DFT results

formula & case & theory & remark & result \\
\hline
V_O–F complex near the a-La₂O₃/a-SiO₂ interface & 0.5 Å deep in a-La₂O₃, measured from interface 1 & HSE & one site in one model; not checked against measurements & F binding energy at fixed charge state q = +1 (free-atom reference, positive = bound) 6.71 eV; energy released on binding a free F atom, with the Fermi level at mid-gap of amorphous La₂O₃ 6.49 eV \\
an O vacancy with added F near the interface of monoclinic HfO2(001) on amorphous SiO2 & 6.2 Å into the amorphous SiO2 from interface 1 & HISS & one site in one model; includes a wider rearrangement of the stack; not checked against measurements & binding energy (positive if bound) relative to a free F atom (Fermi level at the VBM of monoclinic HfO2) 0.03 eV; binding energy (positive if bound) relative to a free F atom (Fermi level at mid-gap of monoclinic HfO2) 3.29 eV \\
Sn_Ga-F complex near the a-HfO₂/a-InGaZnO₄ interface & 1.1 Å deep in a-InGaZnO₄, measured from interface 1 & r²SCAN & one site in one model; a lower state of another sort isn't counted; the passivant doesn't stay bonded at the defect; includes a wider rearrangement of the stack; not checked against measurements & binding energy Eb referenced to an isolated F atom, positive for a bound state, for the Fermi level at the valence band maximum of amorphous InGaZnO₄ 3.60 eV \\
silicon dangling bond back-bonded to three O atoms with an F atom added, near the interface of SiO₂ on silicon(001) (model 2) & 2.6 Å deep in a-SiO₂, measured from interface 1 & HISS & one site in one model; its depth differs with its charge; the site was built around H, so may be tight; a lower structure may be missing; not checked against measurements & dissociation energy to release a free F atom with the Fermi level at the VBM of Si (positive if bound) 7.07 eV \\
V_O–F complex near the a-ZrO₂/a-Al₂O₃ interface & 5.2 Å deep in a-Al₂O₃, measured from interface 1 & r²SCAN & one site in one model; a nearby site is lower; a lower state of another sort isn't counted; a lower structure may be missing; not checked against measurements & F binding energy at fixed charge state q = +2 (free-atom reference, positive = bound) 5.39 eV; binding energy Eb referenced to an isolated F atom, positive for a bound state, for the Fermi level at the valence band maximum of amorphous ZrO₂ 5.56 eV \\
Ga dangling bond (backed by two As and one O) with added F near the interface of Al2O3 on Ga-terminated GaAs(001) & GaAs side, 0.7 Å from interface 1, i.e. the upper (001) face of GaAs with cation termination meeting Al₂O₃ & HISS & one site in one model; the site was built around H, so may be tight; a lower structure may be missing; the passivant also bonds to other atoms; not checked against measurements & F binding energy at fixed charge state q = 0 (free-atom reference, positive = bound) 5.93 eV; energy cost of removing the bound F as a free atom with the Fermi energy at the valence band edge Ev of GaAs 4.53 eV; binding energy relative to an isolated F atom with the Fermi level at midgap of GaAs (positive = bound) 5.34 eV; Eb vs. free F atom (EF = Ec of GaAs, > 0 if bound) 5.56 eV \\
sulfur-vacancy–fluorine complex near the interface of amorphous-SiO₂-capped monolayer MoS₂ & within 1L MoS₂, 1.5 Å away from interface no. 1 & HISS & one site in one model; a nearby site is lower; a lower state of another sort isn't counted; includes a wider rearrangement of the stack; not checked against measurements & passivation energy relative to a free F atom (positive for binding), EF at the conduction-band edge of monolayer MoS₂ 3.52 eV \\
interfacial In dangling bond backed by two As and one O, with F added, in Al₂O₃ on In-terminated InAs(001) & site in InAs, distance to interface 2 = 0.5 Å, lower (001) face terminated by cations, next to Al₂O₃ & r²SCAN & one site in one model; the site was built around H, so may be tight; a lower structure may be missing; the passivant also bonds to other atoms; includes a wider rearrangement of the stack; not checked against measurements & F binding energy at fixed charge state q = 0 (free-atom reference, positive = bound) 5.01 eV \\